Calculated properties

[PBEsol+DMFT] cubic perovskite barium ruthenate: computed Eg = 0.0 eV
[r2SCAN meta-GGA] tetragonal CrPt6In [P4/mmm], point defect Nb_Cr, 1 out of 4: unit-cell edge length a = 3.969 Å, c-axis lattice parameter = 7.933 Å, ⟨d⟩ from the doped site to its 12 NNs = 2.765 Å, ΔV/V (per-atom volumes) = 0.809 %
[PET-OMat-S (machine-learned potential)] GaAl7Sb8 [P3m1], Ti substituting for Al (site 3 of 7), 1 in 21: energy of substitution = 1.0 eV
[DD-r2SCANH] SrSbO2Cl [Cmcm]: computed maximum bandgap in the neighbourhood of the Fermi energy = 5.132 eV, computed gap between the highest occupied and lowest unoccupied levels = 5.132 eV
[HSE06 hybrid DFT] CuNb2O6 [P-1], (100) surface, 7.3 Å film (remark: not the ground state): magnetic moment per atom = 0.1 μ_B/atom
[r2SCAN+D3(BJ)] In6Ga2TeSe7 [Cm], sheet, 2 layers: energy of cleavage = 0.3 J/m²
[DFT-LDA] orthorhombic Si2GeSn [Pmm2], point defect V_Sn (q = 0) (next to 2 Ge and 2 Sn), 32-site supercell, all Δμ = 0 relative to the elemental phases (remark: doubtful: it includes the strain energy of another functional's geometry): formation enthalpy = 0.6 eV
[r2SCAN meta-GGA] Ga2NAs [Pm], P substituting for N (site 3 of 3), 1 in 6: unit-cell edge length a = 6.488 Å, b-axis length = 3.633 Å, c-axis lattice parameter = 8.914 Å, ⟨d⟩ from the doped site to its 4 NNs = 2.369 Å, ΔV/V (per-atom volumes) = 5.643 %
[GGA-PBEsol] (110) tetragonal Ti2Pd2GaBi surface [I-42d], film thickness 6.5 Å: surface energy γ = 1.6 J/m²
[HSE06 hybrid DFT] ScTl5S4 [C2/m], sheet, 1 layer: conduction band minimum below the vacuum level = 3.6 eV
[optB88-vdW] hexagonal Hf3Rh2Al3 [P-62m], point defect Ge_Al, 1 out of 9: density of states N(E) averaged over approximately EF ± 0.4 eV = 0.470 states/eV per atom
[GGA-PBEsol] triclinic KMgSbBr5Cl [P1]: orientationally averaged electronic relative permittivity εr,∞ = 3.628, long-wavelength refractive index n∞ averaged over polarisation directions = 1.905
[r2SCAN meta-GGA] TiHf5C5N [P2/m], neutral H interstitial, 24-atom cell: maximum change in position of a host atom = 0.145 Å
[GGA-PBEsol] (010) triclinic Ag5In2Sn2 surface [P-1], film thickness 10.2 Å: surface energy γ = 0.7 J/m²
[optB86b-vdW] orthorhombic TiSSe [Cmc2_1]: density of states N(E) averaged over approximately EF ± 0.4 eV = 0.353 states/eV per atom
[HSE06 hybrid DFT] Ti2PtPdIn2 [P-6m2], Pb substituting for In (next to 3 Pd, 2 Pt and 6 Ti), 1 in 12 (remark: doubtful): energy of substitution = 0.7 eV
[PBEsol+DMFT] Co2Pd2Ni5, (100) film, about 10 Å thick (on the ordered crystal's own axes): largest local d moment surviving at long times in the paramagnet = 1.888 μB, max. d-shell μ_inst = 1.963 μB
[r2SCAN meta-GGA] Nb2MoZn [P4/mmm], (110) surface, 11.5 Å film: average nearest-neighbor distance = 2.708 Å, geometric slab thickness excluding atomic radii = 9.562 Å, smallest interatomic separation = 2.640 Å
[rVV10] monoclinic Hf2Pt2S3Se5 [Cm], two-dimensional (2D) nanosheet, 1L (remark: doubtful): conduction band minimum below the vacuum level = 5.1 eV
[mTASK] In3N2P [R3], Pb substituting for In (site 3 of 4), 1 in 12: cell spin magnetic moment = 1 μB, highest spin moment of any atom = 0.203 μB
[GGA-PBEsol] orthorhombic Ba2Ga3Al [Fmmm], point defect Ba_i (q = 0), 24-atom simulation cell: density of states N(E) averaged over approximately EF ± 0.4 eV = 0.584 states/eV per atom
[r2SCAN meta-GGA] orthorhombic Ga6N3P2As [C222], point defect Se_P, 1 out of 4: unit-cell edge length a = 5.068 Å, b-axis length = 14.93 Å, c-axis lattice parameter = 5.049 Å, ⟨d⟩ from the doped site to its 4 NNs = 2.474 Å, ΔV/V (per-atom volumes) = 2.138 %
[r2SCAN+rVV10] (11-20) hexagonal CoPd surface [P-6m2], film thickness 6.6 Å (remark: doubtful: it includes the strain energy of another functional's geometry): surface energy γ = 2.1 J/m²
[HSE06 hybrid DFT] (11-20) rhombohedral Pb3Sn2S2Se3 surface [R3m], film thickness 4.2 Å: surface energy γ = 0.1 J/m²